Simulation summary

crystal & symmetry & case & theory & remark & result \\
\hline
BaGaSbO5 & C2/c & electrons & r²SCAN + SOC & - & S at carrier concentration 1e+18 cm⁻³ and T = 300 K -355 μV K⁻¹; S at carrier concentration 1e+19 cm⁻³ and T = 300 K -170 μV K⁻¹; S at carrier concentration 1e+20 cm⁻³ and T = 300 K -49 μV K⁻¹ \\
KNO2 & Cm & electrons & r²SCAN + SOC & The electrons are so heavy that they may hop rather than move in bands, which the calculation assumes & S at carrier concentration 1e+18 cm⁻³ and T = 300 K -803 μV K⁻¹; S at carrier concentration 1e+19 cm⁻³ and T = 300 K -605 μV K⁻¹; S at carrier concentration 1e+20 cm⁻³ and T = 300 K -406 μV K⁻¹; S at carrier concentration 1e+21 cm⁻³ and T = 300 K -210 μV K⁻¹ \\
tetragonal LaBiOS2 & - & electrons in the conduction band & HSE06 + SOC & - & S at carrier concentration 1e+18 cm⁻³ and T = 300 K -478 μV K⁻¹; S at carrier concentration 1e+19 cm⁻³ and T = 300 K -280 μV K⁻¹; S at carrier concentration 1e+20 cm⁻³ and T = 300 K -94 μV K⁻¹ \\
Bi2 O10 Se3 & #15 & electrons in the conduction band & r²SCAN + SOC & - & S at carrier concentration 1e+18 cm⁻³ and T = 300 K -648 μV K⁻¹; S at carrier concentration 1e+19 cm⁻³ and T = 300 K -450 μV K⁻¹; S at carrier concentration 1e+20 cm⁻³ and T = 300 K -255 μV K⁻¹; S at carrier concentration 1e+21 cm⁻³ and T = 300 K -75 μV K⁻¹ \\
Ga2 Mg1 S2 Se2 & #166 & p-type transport & r²SCAN + SOC & - & S at carrier concentration 1e+18 cm⁻³ and T = 300 K 646 μV K⁻¹; S at carrier concentration 1e+19 cm⁻³ and T = 300 K 449 μV K⁻¹; S at carrier concentration 1e+20 cm⁻³ and T = 300 K 266 μV K⁻¹; S at carrier concentration 1e+21 cm⁻³ and T = 300 K 102 μV K⁻¹ \\
As4 I1 K1 O6 & #191 & electrons in the conduction band & HSE06 + SOC & - & S at carrier concentration 1e+18 cm⁻³ and T = 300 K -481 μV K⁻¹; S at carrier concentration 1e+19 cm⁻³ and T = 300 K -291 μV K⁻¹; S at carrier concentration 1e+20 cm⁻³ and T = 300 K -144 μV K⁻¹; S at carrier concentration 1e+21 cm⁻³ and T = 300 K -45 μV K⁻¹ \\
As1 Cd2 P3 Si2 & #5 & electrons in the conduction band & HSE06 + SOC & - & S at carrier concentration 1e+18 cm⁻³ and T = 300 K -361 μV K⁻¹; S at carrier concentration 1e+19 cm⁻³ and T = 300 K -176 μV K⁻¹; S at carrier concentration 1e+20 cm⁻³ and T = 300 K -71 μV K⁻¹ \\
Cu1 In1 S1 Se1 & #9 & electrons in the conduction band & HSE06 + SOC & - & S at carrier concentration 1e+18 cm⁻³ and T = 300 K -226 μV K⁻¹; S at carrier concentration 1e+19 cm⁻³ and T = 300 K -79 μV K⁻¹; S at carrier concentration 1e+20 cm⁻³ and T = 300 K -23 μV K⁻¹ \\